Calculated properties

Within rev-vdW-DF2//r2SCAN+rVV10, the etch step *HfF4 + *O + HF(g) + HF(g) → *HfF4-F + *O-H + HF(g) (HF splitting its H-F bond over HfF4 and O, with a second HF as the proton's relay) on amorphous HfO2 with 6.7 F per nm² (at a site where one Hf atom starts bonded to O at 1.96, O at 2.03, O at 2.03, F at 2.16, F at 2.18, F at 2.25, F at 2.43 Å, 1.19 nm² cell) (remark: not checked against measurements; one patch of a glass that a learned potential made; one site of one small amorphous model; other bonds change too; the product isn't quite the equation's; the surface is metastable, as it has a lower form) is found to have an E$_{rxn}$, isolated reactants to isolated products of -1.08 eV, an E(adsorbed products) − E(separated reactants) of -1.48 eV and a reaction energy of the product desorption step of 0.40 eV. the reaction of gaseous NbI$_5$ with 13/2 SiH$_2$I$_2$(g) to give solid NbSi$_2$, 9/2 SiI$_4$(g) and 13/2 H$_2$(g) was studied in optB88-vdW//rev-vdW-DF2 (remark: this method missed its lab check, putting depositions too far uphill), where its ΔE$_{rxn}$ (electronic) equals -1.44 eV, its free energy of reaction, ΔG$_r$, at 200 °C and a partial pressure of 1 bar for each gas equals -2.74 eV, its free energy of reaction, ΔG$_r$, at 300 °C and a partial pressure of 1 bar for each gas equals -2.97 eV and its free energy of reaction, ΔG$_r$, at 400 °C and a partial pressure of 1 bar for each gas equals -3.21 eV. The reaction O-[C3H9Si]* + HfCp2Cl2 → O-Hf(C5H5)2Cl* + [C3H9Si]Cl (HfCp2Cl2 = dichlorobis(cyclopentadienyl)hafnium) at a full inhibitor layer of (dimethylamino)trimethylsilane (bound by SiMe3(NMe2) + H* → SiC3H9* + C2H7N; 2.8 per nm²), less one molecule per cell, on a-SiO$_2$ (4.1 OH/nm²) (at a gas pressure of 10 Pa, in a 1.45 nm² simulation cell) was studied in transition-state theory on r2SCAN+rVV10 (remark: not checked against measurements; a higher saddle may lie on the way; one patch of a glass that a learned potential made; the slab has a lower form; with estimated vibrations), where its log10 of the pre-exponential factor for the reaction from the adsorbed state in s⁻¹ at 250 °C equals 11.7 and its log10 of the surface reaction rate constant relative to the adsorbed state, k in s⁻¹, T = 250 °C equals -18.3. Within scalar-relativistic r2SCAN, a single gas-phase pair of neutral As and Ta atoms (lowest-energy electronic solution found, interaction potential in units of the bare nucleus–nucleus Coulomb energy) (remark: not checked against measurements) is found to have a φ(r = 0.35 Å) of 0.0839, a φ(r = 0.4 Å) of 0.0650, a φ(r = 0.45 Å) of 0.0513, a φ(r = 0.5 Å) of 0.0410, a φ(r = 0.6 Å) of 0.0260 and a φ(r = 0.7 Å) of 0.0166. the polar Pca2₁ phase of HfO$_2$ with 3.12 cat.% Ca and compensating vacancies on 1.56% of O sites (cell and ions relaxed to zero stress, single Hf$_{31}$CaO$_{63}$ SQS cell) was studied in r2SCAN+rVV10, where its crystallographic density equals 10.264 g/cm³ and its effective polar phonon frequency ω$_{eff}$ equals 308 cm-1. Mo growth on Mo(110) by thermal ALD, half-cycle A: MoI$_4$, half-cycle B: H$_2$ (doses: 10 Pa for 2 s then 100 Pa for 10 s, with 5 s purges) was studied in a mean-field microkinetic model on r2SCAN+rVV10//rev-vdW-DF2 (worse than guessing on published processes) (remark: this model missed its lab check; no growth of Mo; that may be false, as this functional puts deposition too far uphill), where its net Mo growth per cycle at 100 °C equals 0.00 atoms/nm², its net Mo growth per cycle at 200 °C equals 0.00 atoms/nm² and its net Mo growth per cycle at 300 °C equals 0.017 atoms/nm². Within r2SCAN+rVV10, wurtzite Al0.75Sc0.25N with Mg on 8.33% of the cation sites and Si on 8.33% of the cation sites (stress-free, one quasi-random Al28Sc12Si4Mg4N48 cell) is found to have a longitudinal wave velocity along the c axis at constant electric displacement of 9.22 km s⁻¹. the gas-phase reaction Sr(OMe)2 → Sr(OMe) + OMe was studied in a collision-limit estimate on CCSD(T)//PBE0-D3(BJ) (remark: not checked against measurements), where its upper bound on log10(k∞/s⁻¹) at 200 °C equals -25.5, its upper bound on log10(k∞/s⁻¹) at 300 °C equals -18.1 and its upper bound on log10(k∞/s⁻¹) at 400 °C equals -12.9.